Task: estimate the DFT-r2SCAN result for FeNiRuV in Pmmm, No. 47.
Answer: L* value 85, CIE 1976 a* coordinate -1, CIE b* 0.00 and chroma C* 1

Q: What does DFT-r2SCAN give for CoNi2Ga4 in I4/mmm?
A: The L* value is 75, the CIE 1976 a* coordinate is -2, the CIE b* is 3 and the chroma C* is 4.

Task: estimate the DFT-r2SCAN result for Mg3P4Pd7 in C2/m, No. 12.
Answer: L* value 72, CIE 1976 a* coordinate 4, CIE b* 1 and chroma C* 4

Q: What does DFT-r2SCAN give for LaNiAs in I41md?
A: The L* value is 72, the CIE 1976 a* coordinate is 0.00, the CIE b* is 8 and the chroma C* is 8.

Task: estimate the DFT-r2SCAN result for Ge4TiY in Amm2, No. 38.
Answer: L* value 78, CIE 1976 a* coordinate -1, CIE b* 0.00 and chroma C* 1

Task: estimate the DFT-r2SCAN result for In2Li7 in P-3m1, No. 164.
Answer: L* value 86, CIE 1976 a* coordinate 1, CIE b* 39 and chroma C* 39

Task: estimate the DFT-r2SCAN result for AgGe4Ni3Y2 in P-4m2, No. 115.
Answer: L* value 73, CIE 1976 a* coordinate 4, CIE b* 0.00 and chroma C* 4

Q: What does DFT-r2SCAN give for Ge3La2Pd2 in Cmcm, No. 63?
A: The L* value is 75, the CIE 1976 a* coordinate is -2, the CIE b* is 1 and the chroma C* is 2.